Within r2SCAN meta-GGA, Rh5Ag (space group P4/mmm) (at 4 GPa) is found to have a lowest zone-center optical phonon frequency (negative if imaginary) of 84.43 cm^-1. Within GGA-PBEsol, AlInN2 (space group P-4m2) (+3% uniaxial strain along [100]) is found to have a lowest zone-center optical phonon frequency (negative if imaginary) of 204.3 cm^-1. ClF (chlorine monofluoride) (space group P2_1/c, no. 14) (at 1.5 GPa) was studied in rVV10, where its lowest zone-center optical phonon frequency (negative if imaginary) equals 63.68 cm^-1. C11b HfPd2 was studied in WC, where its lowest zone-center optical phonon frequency (negative if imaginary) equals 133.1 cm^-1. Within GGA-PBEsol, ZnSe (zinc(II) selenide) (space group R3m, no. 160) is found to have a lowest zone-center optical phonon frequency (negative if imaginary) of 32.24 cm^-1. lutetium hafnium oxide (Lu2HfO5) (space group C2/c, no. 15) was studied in GGA-PBEsol, where its lowest zone-center optical phonon frequency (negative if imaginary) equals 82.66 cm^-1, its one-third of the trace of the high-frequency dielectric tensor equals 4.332 and its polarization-averaged long-wavelength refractive index equals 2.081. beta-cobalt aluminide (+4.5% shear strain between [001] and [110]) was studied in GGA-PBEsol, where its lowest zone-center optical phonon frequency (negative if imaginary) equals 309.6 cm^-1. CoB (cobalt monoboride) (space group Pnma, no. 62) (+1.6% biaxial strain in the (001) plane) was studied in MACE-MPA-0 (machine-learned potential), where its lowest zone-center optical phonon frequency (negative if imaginary) equals 159.2 cm^-1. palladium silicide (Pd3Si) (space group Pm-3m, no. 221) (on the lattice of Ni3Si) was studied in DFT-LDA, where its lowest zone-center optical phonon frequency (negative if imaginary) equals 243.2 cm^-1. Within r2SCAN meta-GGA, magnesium cadmium mercury telluride (MgCd2Hg2Te5) (space group R3m, no. 160) (-1% biaxial strain in the (0001) plane) is found to have a lowest zone-center optical phonon frequency (negative if imaginary) of 16.35 cm^-1. Within GGA-PBEsol, strontium zirconium oxide (Sr6ZrO8) (space group Fm-3m, no. 225) (at 6 GPa) is found to have a lowest zone-center optical phonon frequency (negative if imaginary) of 72.35 cm^-1, an average lattice thermal conductivity at room temperature of 7.239 W/mK and a mean κ_lat of the monoisotopic crystal at room temperature of 7.265 W/mK. Within GGA-PBEsol, SiSn (space group P6_3mc, no. 186) (-1% biaxial strain in the (0001) plane) is found to have a lowest zone-center optical phonon frequency (negative if imaginary) of 34.67 cm^-1. Within HSE06 hybrid DFT, magnesium molybdenum oxide (MgMo2O4) (space group Fd-3m, no. 227) (at 3 GPa) is found to have a lowest zone-center optical phonon frequency (negative if imaginary) of -719.3 cm^-1. Within WC, TlNbO3 (thallium niobate) (space group R3m, no. 160) is found to have a lowest zone-center optical phonon frequency (negative if imaginary) of 104.6 cm^-1. intermetallic W5Ta4 (space group C2/m, no. 12) (on the lattice of W5Mo4) was studied in MACE-MPA-0 (machine-learned potential), where its lowest zone-center optical phonon frequency (negative if imaginary) equals 98.27 cm^-1. SnHfSi2O8 (space group Cmm2, no. 35) was studied in PET-MAD-S 1.6 (machine-learned potential), where its lowest zone-center optical phonon frequency (negative if imaginary) equals 111.2 cm^-1, its average lattice thermal conductivity at room temperature equals 9.713 W/mK and its mean κ_lat of the monoisotopic crystal at room temperature equals 9.806 W/mK. Within GGA-PBEsol, yttrium scandium indium nitride (Y3Sc2InN6) (space group Cmmm, no. 65) is found to have a lowest zone-center optical phonon frequency (negative if imaginary) of -101.8 cm^-1. Within r2SCAN meta-GGA, potassium gold bromide (K3Au2Br) (space group P4/mmm, no. 123) is found to have a lowest zone-center optical phonon frequency (negative if imaginary) of 33.94 cm^-1. Within GGA-PBEsol, CuAlTe2 (space group R-3m) is found to have a lowest zone-center optical phonon frequency (negative if imaginary) of 57.54 cm^-1, a phonon-limited in-plane resistivity ρ_ab at room temperature of 47.90 μΩ·cm, a 300 K lattice-scattering resistivity along c of 40.28 μΩ·cm, a total EPC strength λ of 0.880 and an electron mean free path at room temperature of 3.323 nm. Within GGA-PBEsol, PdPtB2 (space group I-4m2) (at 4.5 GPa) is found to have a lowest zone-center optical phonon frequency (negative if imaginary) of 111.0 cm^-1. indium gallium aluminum nitride (In3Ga2AlN6) (space group P3m1, no. 156) was studied in r2SCAN meta-GGA, where its lowest zone-center optical phonon frequency (negative if imaginary) equals 54.18 cm^-1, its average lattice thermal conductivity at room temperature equals 51.71 W/mK, its phonon thermal conductivity perpendicular to the c-axis at room temperature equals 64.63 W/mK and its mean κ_lat of the monoisotopic crystal at room temperature equals 53.39 W/mK. MgHgS2 (space group I41/amd) was studied in PET-OMAD-S (machine-learned potential), where its lowest zone-center optical phonon frequency (negative if imaginary) equals 43.96 cm^-1. Within GGA-PBEsol, tin silicide (SnSi7) (space group Cm, no. 8) (+0.8% biaxial strain in the (001) plane) is found to have a lowest zone-center optical phonon frequency (negative if imaginary) of 66.37 cm^-1. Within r2SCAN meta-GGA, rubidium thallium tantalum selenide (Rb2TlTaSe4) (space group I-42m, no. 121) is found to have a lowest zone-center optical phonon frequency (negative if imaginary) of 36.35 cm^-1, a one-third of the trace of the high-frequency dielectric tensor of 4.617, a polarization-averaged long-wavelength refractive index of 2.149 and a refractive index difference n_e − n_o of 0.371. Within r2SCAN+D3(BJ)-ATM, NaBC (space group P6_3/mmc, no. 194) (+3% biaxial strain in the (0001) plane, other dimensions held) is found to have a lowest zone-center optical phonon frequency (negative if imaginary) of 161.5 cm^-1, a one-third of the trace of the high-frequency dielectric tensor of 8.033 and a polarization-averaged long-wavelength refractive index of 2.834. Within GGA-PBEsol, intermetallic Pd7In (space group I4/mmm, no. 139) is found to have a lowest zone-center optical phonon frequency (negative if imaginary) of 99.99 cm^-1. Within r2SCAN meta-GGA, Hg2AlBiO6 (space group R3) (on the lattice of Cd2AlBiO6) is found to have a lowest zone-center optical phonon frequency (negative if imaginary) of 66.94 cm^-1. C2GeSi7 (space group Imm2, no. 44) was studied in GGA-PBEsol, where its lowest zone-center optical phonon frequency (negative if imaginary) equals 94.23 cm^-1. AgAlO2 (space group P63/mmc) was studied in GGA-PBEsol, where its lowest zone-center optical phonon frequency (negative if imaginary) equals 50.88 cm^-1, its average lattice thermal conductivity at room temperature equals 40.32 W/mK, its phonon thermal conductivity perpendicular to the c-axis at room temperature equals 43.74 W/mK, its lattice contribution to the c-axis thermal conductivity at room temperature equals 33.47 W/mK and its mean κ_lat of the monoisotopic crystal at room temperature equals 40.83 W/mK. Within r2SCAN meta-GGA, sodium thorium arsenide (Na2ThAs2) (space group P-3m1, no. 164) (on the lattice of Na2ThP2) is found to have a lowest zone-center optical phonon frequency (negative if imaginary) of 115.7 cm^-1, a one-third of the trace of the high-frequency dielectric tensor of 8.858 and a polarization-averaged long-wavelength refractive index of 2.976. Within PET-OMAD-S (machine-learned potential), hafnium titanium zirconium nitride (HfTi4ZrN6) (space group P4/mmm, no. 123) is found to have a lowest zone-center optical phonon frequency (negative if imaginary) of 84.47 cm^-1. W2Co3Al (space group Cmmm) was studied in PET-OMat-S (machine-learned potential), where its lowest zone-center optical phonon frequency (negative if imaginary) equals 40.20 cm^-1.